Within DFT-r2SCAN, Ni substituting for Cu in Cu2ZnGeTe4 (I-42m) (1 in 8) is found to have a length of lattice vector a of 6.000 Å, a c of 12.02 Å, an average distance from the impurity site to the 4 nearest atoms of 2.471 Å and a volume change per atom of -0.656 %.

A (110) film of RuZr (about 11 Å thick, with Co for the outermost Ru) was studied in DFT-PBEsol, where its work function equals 3.96 eV.

monoclinic ordered In0.4Ga0.2Al0.4P (Cm, No. 8) was studied in PET-OMAD-S (machine-learned potential), where its formation energy per atom equals -0.38 eV per atom.

A neutral Ga monovacancy in trigonal Ga2InScO6 (P-3m1, No. 164) (30-atom cell) was studied in DFT-PBEsol, where its average nearest-neighbor outward relaxation at the defect site equals 0.119 Å and its maximum atomic displacement in the host lattice equals 0.209 Å.

Within DFT-PBEsol, Sn2PbS2Se (Cmcm) is found to have a formation energy per atom of -0.48 eV per atom.

Within DFT-PBE, orthorhombic TiWO4 (Pmmm, No. 47) is found to have an electronic DOS in a window of about ±0.4 eV centered on the Fermi energy of 0.473 states/eV per atom.

A (110) slab of orthorhombic MoTiN (Imma, No. 74) (5.9 Å film) was studied in DFT-PBEsol, where its mean NN distance equals 1.962 Å, its slab thickness between the outermost nuclei equals 4.504 Å and its shortest interatomic contact equals 1.856 Å.

A sheet of rhombohedral antimony(III) selenide (R-3m, No. 166) (3 layers) was studied in PET-MAD-S 1.6+D3(BJ) (machine-learned potential), where its cleavage energy equals 0.38 J m-2.

Within r2SCAN+rVV10, C substituting for N (site 1 of 6) in InGaAl4N6 (Cm) (1 in 24) is found to have a net spin magnetization integrated over the cell of 1 Bohr magnetons and a highest spin moment of any atom of 0.379 Bohr magnetons.

hexagonal Sn2CuAu (P-6m2, No. 187) was studied in DFT-r2SCAN, where its formation energy per atom equals -0.08 eV per atom.

A neutral Si antisite on the Pd site in tetragonal dipalladium silicide (Pd2Si) (I4/mmm, No. 139) (under +1.5% of biaxial strain in the (001) plane, 24-atom cell, Si-rich) was studied in rev-vdW-DF2 (remark: doubtful: it includes the strain energy of another functional's geometry), where its E_f equals 1.17 eV.

The (11-20) surface of AlBN2 (P3m1) (7.1 Å film) was studied in HSEsol, where its computed smallest direct gap equals 3.712 eV.